According to B2GP-PLYP-D3(BJ)//ωB97X-D3(BJ), the gas-phase dissociative electron attachment e⁻ + CoCl2(NCMe) → CoCl(NCMe)⁻ (rearranged) + Cl (NCMe: acetonitrile) (remark: not checked against measurements; a ground state's spin is unsure) has a thermodynamic threshold energy at 0 K of 2.91 eV.
At the HSE06-D3(BJ)//r²SCAN+rVV10 level, the reaction Si-H* + PH3 → Si-PH2* + H2 on H-terminated Si(110) (one H per top-layer Si atom) (1.25 nm² cell) (remark: not checked against measurements) shows a final-state energy with products adsorbed, relative to reactants at infinite separation of -0.31 eV, a reaction energy from the separated reactants to the separated products of -0.26 eV and a product desorption energy of 0.05 eV.
According to ωB97M-V//ωB97X-D3(BJ), the gas-phase silylation reaction WBr5 + Si2H6 → W(SiH3)Br4 + SiH3Br has an Eckart κ(T) for the highest transition state at T = 100 °C of 1, an Eckart κ(T) for the highest transition state at T = 200 °C of 1, an Eckart κ(T) for the highest transition state at T = 300 °C of 1 and an Eckart κ(T) for the highest transition state at T = 400 °C of 1.
At the transition-state theory on r²SCAN+rVV10 level, the reaction Hf(NMe2)4 → Hf(NMe2)3* + NMe2* (Hf(NMe2)4 = tetrakis(dimethylamido)hafnium) at a full inhibitor layer of HCOOH (bound by HCOOH → CHO2* + ½ H2; 7.6 per nm²) on clean Ru(0001) surface (1.57 nm² cell, gas at 10 Pa) (remark: not checked against measurements; from a constrained structure, not a true saddle; the inhibitors move aside, over an unknown barrier; with estimated vibrations) shows a log10 of the forward prefactor in s⁻¹ at 250 °C, with the adsorbed state as the initial state of 8.6 and a log10 of the rate constant from the adsorbed state in s⁻¹ at 250 °C of -37.7.
According to ωB97M-V//PBE0-D3(BJ), the gas-phase reaction ZrCl2(NMe2)2 → ZrCl2(NMe2) + NMe2 (remark: not checked against measurements) has a reaction enthalpy for bond cleavage at 298 K of 369.0 kJ mol⁻¹, a Gibbs free energy of reaction at 298 K and 1 bar of 315 kJ mol⁻¹, a Gibbs free energy of reaction at 500 K and 1 bar of 278 kJ mol⁻¹ and a Gibbs free energy of reaction at 700 K and 1 bar of 241 kJ mol⁻¹.
At the ωB97M-V//ωB97X-D3(BJ) level, the gas-phase dissociative electron attachment e⁻ + SiH(NSi2H6) → Si(NSi2H6)⁻ + H (remark: not checked against measurements) shows a thermodynamic threshold energy at 0 K of 2.46 eV.
At the r²SCAN+rVV10//rev-vdW-DF2 level, N–Si bond cleavage in adsorbed SiN, leaving N* and Si*, on Al3Sc(111) with mixed Al/Sc termination (remark: not checked against measurements) shows an energy of reaction with all species adsorbed separately of -0.32 eV.
At the B2GP-PLYP-D3(BJ)//ωB97X-D3(BJ) level, the vapor-phase elimination of atomic H from RuH(CO)3 to give Ru(CO)3 (remark: not checked against measurements) shows a bond cleavage energy at 0 K of 2.32 eV.